1. monoclinic hafnium(IV) oxide (No. 14), niobium atom occupying a hafnium lattice site paired with a lanthanum atom occupying a hafnium lattice site (Nb_Hf–La_Hf), charge -1, spin 1/2, about C1 symmetry, nucleus: Hf with 7 O at 2.04 to 2.25 Å, 3.51 Å from the atom with the most spin: hybrid DFT (HSE06) (remark: hardly checked against measurements for such a metal; the isotropic part lacks core polarization) smallest-magnitude principal value of the ¹⁷⁷Hf hyperfine tensor 5.85 MHz, intermediate-magnitude principal value of the ¹⁷⁷Hf hyperfine tensor 6.30 MHz, ¹⁷⁷Hf A-tensor eigenvalue of largest magnitude 6.86 MHz
2. α-cristobalite SiO2(101) surface with 4.9 single silanol groups per nm², Hf atom (in C6H17HfN2S; bonded to 2 N and S, and to 2 O of the surface) of the adsorbed product of the step O-Hf(NEtMe)3* + H2S → O-Hf(NEtMe)2(SH)* + HNEtMe (earlier: Hf(NEtMe)4 binds at O-H and loses NEtMe as HNEtMe), coverage 0.61 per nm²: r²SCAN ΔSCF on r²SCAN+rVV10 geometries (remark: not checked against measurements; the product may have lower forms; less sure for a transition metal in a compound) ΔBE(Hf 4f7/2) vs. Hf bonded to 4 N in Hf(NEtMe)4(g) 0.90 eV, initial-state Hf 4f7/2 CLS referenced to Hf bonded to 4 N in Hf(NEtMe)4 vapor 1.32 eV, final-state (screening) contribution to the Hf 4f7/2 core-level shift relative to Hf bonded to 4 N in gaseous Hf(NEtMe)4 -0.42 eV